compound & symmetry & case & experiment & theory & remark & result \\
\hline
CeRbTe2 & No. 166 & - & - & PBEsol & the magnetic order is undecided & largest atomic magnetic moment 0.99 μ_B; magnetization 0.08 T; min(E_non-FM) − EFM 0.0 meV per magnetic atom \\
BiBa3As4 (112) & No. 71 & - & - & r2SCAN+rVV10 & - & surface energy per unit area 0.58 J/m² \\
matlockite-type SrClF & P4/nmm & - & - & r2SCAN+rVV10 & - & shear modulus 30 GPa; Young's modulus E 76 GPa \\
In4SnTe7 & Pmn21 & - & - & the study of doping limits (r2SCAN+rVV10, against HSE06's band edges) & - & upper limit of the Fermi level under n-type doping, measured down from the CBM 0.493 eV; p-type pinning level E_pin − E_VBM 0.28 eV \\
Ga3NiHf2 & No. 8 & - & - & r2SCAN & - & mean atomic volume 16.1 Å³ per atom \\
BaLaCuTe3 & Pnma & - & - & HSE06 & - & computed band gap 1.41 eV \\
Al2Ag2Se3S & No. 5 & Be-for-Al substitution & - & derived from HSE06, and from the study of a defect (r2SCAN, against HSE06's band edges) & - & energy distance of the dopant acceptor level from the valence or conduction band edge, whichever is closer 0.24 eV \\
InCd2AgS4 & No. 121 & - & - & the study of doping limits (r2SCAN+rVV10, against HSE06's band edges) & - & upper limit of the Fermi level under n-type doping, measured down from the CBM 0.26 eV; p-type pinning level E_pin − E_VBM 0.67 eV \\
orthorhombic FeYO3 & No. 62 & - & band gap = 2.6 eV & HSE06 & - & computed direct gap Eg^dir 3.63 eV \\
SnAg2Te2S & No. 36 & H interstitial defect & - & the study of a defect (r2SCAN+rVV10, against HSE06's band edges) & - & ΔHf of the defect at EF = E_VBM + Eg/2 in its most favorable growth limit 1.34 eV \\
Li2HfN2 & P-3m1 & - & - & r2SCAN & - & shear modulus 129 GPa; Young's modulus E 299 GPa \\
TaAlO4 (001) & No. 12 & - & - & r2SCAN & - & ΔE_ads(CO) at the r²SCAN level -0.31 eV \\
HgMg2S3 & No. 36 & - & - & HSE06 & - & computed direct gap Eg^dir 3.02 eV \\
MgSi23 & No. 223 & - & - & r2SCAN & - & shear modulus 50 GPa; Young's modulus E 124 GPa \\
ThTe2O6 & No. 14 & - & - & r2SCAN & - & shear modulus 26 GPa; Young's modulus E 66 GPa \\
ordered CdTe0.5S0.5 & No. 115 & - & - & HSE06 & - & computed band gap 1.38 eV \\
RuInSr2O6 & No. 14 & - & - & r2SCAN & - & K0 160 GPa \\
Nd4Ba3O9 (10-2) & No. 9 & - & - & r2SCAN & - & surface energy per unit area 0.90 J/m² \\
HfSe & Fm-3m & no spin & - & r2SCAN & - & mean atomic volume 19.7 Å³ per atom \\
CdY3N & No. 74 & neutral N vacancy, N-rich & - & r2SCAN & - & formation energy 4.59 eV \\
Sn2BF7 & No. 14 & - & - & r2SCAN+rVV10 & - & K0 19 GPa \\
Zr15Ca16GeO48 & No. 2 & - & - & r2SCAN0 & - & mean atomic volume 12.6 Å³ per atom \\
Co2LaB2 & No. 139 & - & - & r2SCAN & - & mean atomic volume 13.2 Å³ per atom \\
Hf3GeN & No. 6 & non-spin-polarized & - & r2SCAN & - & E_form -1.16 eV atom⁻¹ \\
Ga31SbO48 & No. 1 & - & - & r2SCANh & - & computed band gap in the presence of spin-orbit coupling 1.92 eV; volumetric mass density 6.71 g cm⁻³; E_hull (compound itself excluded from the hull) 110 meV per atom \\
ordered ZnSe0.25S0.75 & No. 160 & - & - & a calculation of effective masses (r2SCAN on HSE06's structure, without spin-orbit coupling) & - & conduction-band density of states effective mass 0.18 m₀; m*_DOS,h 2.12 m₀; average hole effective mass 0.92 m₀; minimum CB to CB+1 separation ΔE_min around the CBM 1.02 eV; m*e along the lightest axis 0.19 m₀; heaviest principal electron mass 0.19 m₀ \\
Al4Hf2C5 & No. 166 & - & - & r2SCAN & - & volumetric mass density 6.71 g cm⁻³; E_hull (compound itself excluded from the hull) 19 meV per atom; crystal binding energy relative to isolated atoms 6.45 eV atom⁻¹; DOS(EF) 0.16 per eV per atom \\
Ru5ZnSi4 & R-3m & - & - & r2SCAN & - & K0 264 GPa \\
AgInS2 & Pna21 & - & - & r2SCAN+rVV10 & - & E_form -0.56 eV atom⁻¹ \\
BiPdS & P213 & - & - & r2SCAN & - & shear modulus 33 GPa; Young's modulus E 88 GPa \\
InSc4N3 (10-10) & No. 194 & - & - & r2SCAN & on (10−10), next to In and Sc & DFT-r2SCAN energy of side-by-side H2 dissociation products -0.61 eV \\
Pt2ScCa & No. 123 & neutral Sc vacancy, Sc-rich & - & r2SCAN & - & formation energy 3.73 eV \\